DFT results

- PtNi3S6 (R-3), R-3 ordered phase, 12% dissimilar pairs: PBEsol+DMFT calculated E_gap 0.00 eV
- HfTiIr4Zn2 (I-4m2), +1.6% biaxial strain in the (001) plane: DFT (r2SCAN) average DOS within approximately ±0.4 eV of the Fermi level 0.367 states/eV per atom, strain energy 5.437 meV/atom, mean in-plane stress σ∥ (positive = tensile) 3.991 GPa
- CoRhAs2 (P-3m1): PET-OMat-S (machine-learned potential) lowest q = 0 optical phonon frequency ν_opt (minus sign if imaginary) 93.27 cm⁻¹
- RbMgInTe2 (Cmme): AM05 volume 41.1 Å³/atom
- MgZn3Se4 (P3m1): vdW-DF-cx enthalpy of formation -0.77 eV/atom
- Lu5IrIn4 (P4/mmm): DFT (r2SCAN) density ρ 10.72 g/cm^3, average nearest-neighbor distance 3.119 Å, cell parameter a 3.363 Å, c-axis length 20.90 Å, average distance from the Lu site to its first coordination shell 3.199 Å
- CdCu4S5 (I-4): DFT (LDA) average DOS within approximately ±0.2 eV of the Fermi level 0.720 states/eV per atom
- Cu3SbSe4 (Pc): DFT (r2SCAN) density ρ 5.707 g/cm^3, average nearest-neighbor distance 2.408 Å, cell parameter a 6.937 Å, lattice parameter b 8.269 Å, c-axis length 6.786 Å, interaxial angle β in the conventional cell 110.1 deg [lab value: Cu3SbSe4 (I-42m): density 6 g/cm³ (298 K, pycnometric)]
- Zr3Zn4Si2 (P-62m): DFT (PBEsol) calculated E_gap 0.00 eV
- Co4CuIn (F-43m): DFT (PBEsol) volume 12.4 Å³/atom
- Li2SnS2Se (Cmc21): PET-OMAD-S+D3(BJ) (machine-learned potential) (remark: without LO-TO splitting) highest-frequency Γ mode without LO–TO splitting 424 cm⁻¹
- Ti4NiRh (P4/mmm), -2% (001) biaxial strain: DFT (r2SCAN) (001) out-of-plane strain 2.488 %
- CoNi5O8 (F-43m), +2% biaxial strain in the (111) plane: DFT (PBEsol) (remark: doubtful) net magnetization 0.07 μB per atom
- PtCu2Al3 (P-3m1): hybrid DFT (HSE06) enthalpy of formation -0.58 eV/atom
- Fe2Pt7 (P-62m): PET-OMat-S (machine-learned potential) GH 61.28 GPa, Young's modulus (Voigt–Reuss–Hill average) 167.8 GPa, stiffness matrix element C11 319.0 GPa, stiffness matrix element C12 190.7 GPa, stiffness matrix element C13 137.1 GPa, stiffness matrix element C33 352.6 GPa
- RuGaF6 (R-3): SevenNet-l3i5 (machine-learned potential) lowest q = 0 optical phonon frequency ν_opt (minus sign if imaginary) 134.1 cm⁻¹
- W4CoGaS8 (F-43m): MACE-MPA-0 (machine-learned potential) enthalpy of formation -0.53 eV/atom
- Ni2SnBi (P3m1): DFT (r2SCAN) volume 18.1 Å³/atom
- Sm4SbSe3 (I4/mmm): DFT (PBEsol) volume 27.8 Å³/atom
- Ti4SnSiC2 (P-6m2): PET-OMat-S (machine-learned potential) GH 101.3 GPa, Young's modulus (Voigt–Reuss–Hill average) 247.3 GPa, stiffness matrix element C11 265.5 GPa, stiffness matrix element C12 86.05 GPa, stiffness matrix element C13 82.11 GPa, stiffness matrix element C33 295.5 GPa
- Nb4Co3 (P6/mmm): DFT (PBEsol) B0 226 GPa
- TaHf2Cr4Mo (Pmmm), on the lattice of TaNb2Cr4Mo: DFT (r2SCAN) B0 224 GPa
- Ta6CP5 (Amm2): DFT (r2SCAN) density ρ 10.30 g/cm^3, average nearest-neighbor distance 2.296 Å, cell parameter a 6.400 Å, lattice parameter b 10.39 Å, c-axis length 6.074 Å, avg. NN distance at the P site (5 neighbors) 2.482 Å
- Sn6SSe4Te (P3m1): DFT (r2SCAN) enthalpy of formation -0.38 eV/atom
- InSe2 (P-3m1): DFT (LDA) average DOS within approximately ±0.2 eV of the Fermi level 0.558 states/eV per atom, average vF 6.808 10⁵ m/s
- silver metasilicate (Ag2SiO3) (P212121): B3LYP calculated E_gap 2.43 eV
- lanthanum hafnate (La2Hf2O7) (C2/m): MACE-MPA-0 (machine-learned potential) volume 18.4 Å³/atom
- AgNi3Al4 (P4/mmm): rMS-RPBEl volume 12.9 Å³/atom
- YBiO3 (P-3m1): DFT (PBEsol) mh* (harmonic average over directions) 0.921 mₑ
- ZrTi2SnS8 (C2/m): PET-MAD-S 1.6 (machine-learned potential) enthalpy of formation -1.32 eV/atom
- tungsten trioxide (WO3) (P6/mmm): MACE-MPA-0 (machine-learned potential) lowest q = 0 optical phonon frequency ν_opt (minus sign if imaginary) -124.5 cm⁻¹
- RbKMg2BiSb (Amm2): PBEsol+D3(BJ) (remark: doubtful: it includes the strain energy of another functional's geometry) relative energy vs. Imm2 ordering -0.333 meV/atom